At the r2SCAN level, Ca3La3AlBi2 in P-62m, No. 189 shows a magnetic moment of 0.4 μB/atom. At the PBE level, YAuGe in P63/mmc, No. 194 shows a magnetic moment of 0.0 μB/atom. According to r2SCAN, Mg6Sn2Si in Immm, No. 71 has a magnetic moment of 0.0 μB/atom. At the r2SCAN level, YWO4Br in C2/m, No. 12 shows a magnetic moment of 0.0 μB/atom. At the r2SCAN level, LaPd2BiSb in P4/nmm, No. 129 shows a magnetic moment of 0.0 μB/atom. According to r2SCAN, Mn2Ni2GeSb in I-42d, No. 122 has a magnetic moment of 1.2 μB/atom. At the HSEsol level, Mg3BePo4 in I-42m shows a magnetic moment of 0.0 μB/atom. According to r²SCAN+rVV10, CsCa2Br5 in I4/mcm, No. 140 has a magnetic moment of 0.0 μB/atom.